Q: What does r²SCAN give for MnFe$_{5}$Co$_{6}$ (Immm, no. 71)?
A: The total magnetic moment per atom is 2.4 μB/atom.

Q: What does r²SCAN give for scandium zirconate (P$\bar{1}$, no. 2)?
A: The total magnetic moment per atom is 0.0 μB/atom.

Q: What does r2SCAN+rVV10 give for BiIn2GaS6 (P21/m)?
A: The total magnetic moment per atom is 0.0 μB/atom.

Task: estimate the r²SCAN result for Cs$_{2}$BeO$_{2}$ (P2$_{1}$/c, no. 14).
Answer: total magnetic moment per atom 0.0 μB/atom

Task: estimate the PBEsol result for AlTi2V2N3 (P63/mmc).
Answer: total magnetic moment per atom 0.0 μB/atom

Task: estimate the r²SCAN result for CdAlON (Pmc2$_{1}$, no. 26).
Answer: total magnetic moment per atom 0.0 μB/atom

Task: estimate the r2SCAN+rVV10 result for PrAuTe$_{2}$ (Pbcm, no. 57) (remark: 4f moments left out).
Answer: total magnetic moment per atom 0.0 μB/atom

Task: estimate the r2SCAN+rVV10 result for ScMgIn (P-62m).
Answer: total magnetic moment per atom 0.0 μB/atom

Task: estimate the r²SCAN result for Sc$_{2}$HfO$_{5}$ (Cmc2$_{1}$, no. 36).
Answer: total magnetic moment per atom 0.0 μB/atom

Q: What does r²SCAN give for Pr2Ir3Si5 (Ibam) (remark: 4f moments left out)?
A: The total magnetic moment per atom is 0.0 μB/atom.

Task: estimate the r²SCAN result for Sr3YIr8 (R3m) (remark: the magnetic order is undecided).
Answer: total magnetic moment per atom 0.1 μB/atom

Q: What does r²SCAN give for Ba$_{3}$Bi$_{5}$O$_{12}$ (Ia$\bar{3}$d, no. 230)?
A: The total magnetic moment per atom is 0.0 μB/atom.